DFT results

Pd9Al2Bi [P4/mmm], Sn substituting for Bi, 1 in 4 | PET-OMAD-S (machine-learned potential) | substitution energy -1.06 eV
Cs2SrZn2S4(010) surface [#12], 4.1 Å slab | r²SCAN+D3(BJ)-ATM | surface energy 0.54 J/m²
BaGeP2 [#122], neutral germanium-on-phosphorus antisite, supercell of 32 atoms | HSE06 hybrid DFT | calculated widest gap near the Fermi level 0.810 eV | calculated gap between filled and empty levels 0.000 eV
Ca2ScCu9 [#12] | MACE-MPA-0 (machine-learned potential) | formation energy -0.11 eV per atom
Ti6Co7(10-11) surface [#166], 8.1 Å slab | GGA-PBEsol | density of states within about 0.2 eV of the Fermi level 1.443 states/eV per atom | largest spin moment on one atom 0.000 μB
KH2N [#18], neutral hydrogen vacancy, supercell of 32 atoms | r2SCAN meta-GGA | mean outward shift of the defect site's first shell of neighbours 0.023 Å | largest shift of a host atom 0.823 Å
ordered ZnSn0.25Si0.75P2 [#5] | PET-OMAD-S (machine-learned potential) | formation energy -0.27 eV per atom
KRhF6 [R-3], (11-20) surface, 11.2 Å film | GGA-PBEsol | net magnetic moment 0.25 μB per atom